Calculated properties

PBEsol on HSE06 geometries gives Ga on Si's site next to P on Si's site in alpha-quartz SiO2 (P3221) (charge +1, spin 1/2, about C1 symmetry, nucleus: O with 2 Si at 1.59 to 1.64 Å, 2.59 Å from the atom with the most spin) (remark: HSE06, which gave the structure, may spread the hole too far) a Fermi contact hyperfine coupling a_iso of ¹⁷O of -0.52 MHz, an A_dip(¹⁷O) (A∥ = A_iso + 2A_dip) of -8.06 MHz, a ¹⁷O quadrupole coupling constant of -4.83 MHz and a net spin within the atom's Voronoi cell of 0.048 electrons. DD-PBE0 on HSE06 geometries predicts that Ni replacing Si (NiSi) in beta-silicon carbide (3C polytype, charge 0, spin 1, about Cs symmetry, nucleus: Si with 4 C at 1.88 to 1.90 Å, 3.09 Å from the atom with the most spin) (remark: the isotropic part lacks core polarization) has an isotropic ²⁹Si hyperfine parameter A_iso of -5.70 MHz and an A_dip(²⁹Si) (A∥ = A_iso + 2A_dip) of 0.29 MHz.